- CaNi2Ga (space group C2/m), Ti substituting for Ca (20-fold site), 1 in 9: r2SCAN ΔE_sub 1.05 eV
- ZnTiSiO5 (space group Cc, no. 9), substitutional Bi on the Si site, on 1 of 4 sublattice sites: r2SCAN ΔE_sub 7.73 eV
- Cu3PSe4 (space group Pmn21), Hg substituting for Cu (site 1 of 2), 1 in 12: vdW-DF2 (remark: doubtful: it includes the strain energy of another functional's geometry) ΔE_sub 0.37 eV
- Al6N5P (space group P31m), C substituting for P, 1 in 6: GAM (remark: doubtful: it includes the strain energy of another functional's geometry) ΔE_sub 2.33 eV
- Y2IrPd3Ga4 (space group P-4m2, no. 115), substitutional Zn on the Ga site (site 2 of 3), on 1 of 12 sublattice sites: HSE06 ΔE_sub 0.37 eV
- Mn6FeCo (space group P4/mmm, no. 123), substitutional Ru on the Co site, on 1 of 4 sublattice sites: PBEsol (remark: doubtful) ΔE_sub 0.47 eV
- MgZn2SeTe2 (space group P3m1, no. 156), substitutional I on the Te site (next to 3 Mg and 1 Zn), on 1 of 18 sublattice sites: LDA ΔE_sub 0.02 eV
- ζ-Cu10Sn3 (space group P63/m, no. 176), substitutional Ge on the Sn site, on 1 of 6 sublattice sites: r2SCAN ΔE_sub 0.19 eV
- molybdenum (Mo) (space group Im-3m, no. 229), Sc on a lattice site, on 1 of 32 sublattice sites: r2SCAN (remark: doubtful) ΔE_sub -0.19 eV
- BaPbSn2O6 (space group Pmm2), K substituting for Ba, 1 in 4: r²SCAN+rVV10 ΔE_sub 4.90 eV
- Hf3Zr3C2N4 (space group P3m1), O substituting for C (next to 6 Zr), 1 in 6: SevenNet-0 (machine-learned potential) ΔE_sub -3.17 eV
- TiMo3Ga2C2 (space group P3m1, no. 156), substitutional Mn on the Mo site (site 2 of 3), on 1 of 12 sublattice sites: r2SCAN ΔE_sub -0.23 eV